We ran GGA-PBEsol on a foreign Al atom on the (111) crystal face of Rh [No. 225] (fcc-site adsorption of atomic Al on the terrace, line density 1 per 8.0 Å of step, non-reconstructed (332) vicinal face with close-packed B steps (triangular risers), 12.3 Å terrace width) (remark: not checked against measurements; on a coarse k-mesh) and found that its relative energy (lowest-energy terrace adatom site set to zero) is 0.10 eV.